Computed values

Calculations on In-site Cu impurity at the Lomer edge dislocation with P core in indium monophosphide (F-43m) (Burgers vector 1/2⟨110⟩, line along ⟨110⟩, glide plane (001), core structure: 5/7 ring, one defect per 16.7 Å of line) with r²SCAN (remark: not checked against measurements; the crystal between the cell's cores is strongly sheared) yield an ε(0/-1) − E_VBM in the bulk of 0.20 eV and an ε(-1/-2) − E_VBM in the bulk of 0.51 eV.
Calculations on interstitial O at the C core of the 90° Shockley partial in SiC (F-43m) (Burgers vector 1/6⟨112⟩, line along ⟨110⟩, glide plane (111), core structure: glide set, with the double-period reconstruction, one defect per 12.3 Å of line) with r²SCAN (remark: not checked against measurements) yield an ε(+2/+1) − E_VBM,bulk at the core of 1.11 eV.